Simulation summary

ωB97M-V/SMD//B3LYP-D4 run on the aqueous cleavage of the Si-C bond of Si(OH)2F-CH2SiH3 (a cluster model of SiC or SiCO) by NH2O⁻, 3 further explicit waters, etchant at 1 mol/L, associative path (remark: this method missed its lab check) finished: electronic energy of the post-reactive complex measured from the reactants at infinite separation = -178.4 kJ mol⁻¹
ωB97M-V/SMD//B3LYP-D4 run on the aqueous cleavage of the Si-N bond of Si(OH)3-N(CH3)SiH3 (a cluster model of SiCN) by OH⁻, 3 further explicit waters, etchant at 1 mol/L, associative path (remark: this method missed its lab check) finished: electronic energy of the post-reactive complex measured from the reactants at infinite separation = -115.5 kJ mol⁻¹
ωB97M-V/SMD//B3LYP-D4 run on the aqueous cleavage of the Si-F bond of Si(OH)3-F by acid hydrolysis with H3O⁺, 6 further explicit waters, etchant at 1 mol/L, associative path (remark: this method missed its lab check; probably too high, as the hydronium must stay beside the bond) finished: electronic energy of the post-reactive complex measured from the reactants at infinite separation = -22.4 kJ mol⁻¹